HSE06 gives triclinic Au2F8Sn (P-1) a calculated monolayer band gap of 3.34 eV.
HSE06 predicts that Cu2TiS3 (P21/m) has a calculated monolayer band gap of 1.26 eV.
r²SCAN+rVV10 gives NaNb2PS10 (C2/c) a calculated monolayer band gap of 1.87 eV and a calculated minimum direct band gap of the monolayer of 1.87 eV.
HSE06 predicts that monoclinic AgBr6Ta (C2/m) has a calculated monolayer band gap of 2.02 eV.
HSE06 predicts that monoclinic C7H6N4NiS2 (P21/c) has a calculated monolayer band gap of 3.08 eV.
r²SCAN+rVV10 gives C7H6NNaO3S2 (P212121) a calculated monolayer band gap of 2.69 eV and a calculated minimum direct band gap of the monolayer of 2.71 eV.
r²SCAN+rVV10 predicts that monoclinic Cl3Tc (C2/m) has a calculated monolayer band gap of 0.24 eV and a calculated minimum spin-conserving direct band gap of the monolayer of 0.27 eV.
HSE06 gives orthorhombic PtSe2 (Pbca) a calculated monolayer band gap of 2.49 eV.
r²SCAN+rVV10 predicts that monoclinic Br3PaS (C2/m) has a calculated monolayer band gap of 2.00 eV, a calculated minimum direct band gap of the monolayer of 2.01 eV and a calculated monolayer band gap with spin-orbit coupling of 1.73 eV.
HSE06 predicts that monoclinic C7H4AgBrO3 (P21/c) has a calculated monolayer band gap of 4.08 eV.
r²SCAN+rVV10 gives trigonal Br6Cd2Ge (P-31m) a calculated monolayer band gap of 3.48 eV and a calculated minimum direct band gap of the monolayer of 3.56 eV.
r²SCAN+rVV10 gives monoclinic MnSnTe4 (P2/m) a calculated monolayer band gap of 0.00 eV.
r²SCAN+rVV10 gives LuOI (P4/nmm) a calculated monolayer band gap of 3.69 eV, a calculated minimum direct band gap of the monolayer of 4.28 eV and a calculated monolayer band gap with spin-orbit coupling of 3.61 eV.
HSE06 predicts that orthorhombic Ge4Se9 (Pca21) has a calculated monolayer band gap of 2.74 eV.
HSE06 gives CoMoSeO6 (P21212) a calculated monolayer band gap of 3.93 eV.
HSE06 gives monoclinic AuBS2 (C2/c) a calculated monolayer band gap of 2.69 eV.
HSE06 gives monoclinic Br6SrTc (C2/m) a calculated monolayer band gap of 2.76 eV.
HSE06 gives rhombohedral BrH2Sc (R-3m) a calculated monolayer band gap of 0.98 eV.
r²SCAN+rVV10 gives orthorhombic MnTe5 (Cmmm) a calculated monolayer band gap of 0.00 eV.
r²SCAN+rVV10 gives HgPuO2(TeO3)2 (C2/m) a calculated monolayer band gap of 1.67 eV, a calculated minimum direct band gap of the monolayer of 1.82 eV and a calculated monolayer band gap with spin-orbit coupling of 1.52 eV.
HSE06 gives tetragonal Cu2S4W (I-42m) a calculated monolayer band gap of 2.53 eV.
r²SCAN+rVV10 gives monoclinic CaI4In (C2/m) a calculated monolayer band gap of 0.00 eV.
r²SCAN+rVV10 predicts that rhombohedral BaCuGaSr (R3m) has a calculated monolayer band gap of 0.00 eV.
r²SCAN+rVV10 gives monoclinic I8La2Pb (C2/m) a calculated monolayer band gap of 2.38 eV, a calculated minimum direct band gap of the monolayer of 2.40 eV and a calculated monolayer band gap with spin-orbit coupling of 2.17 eV.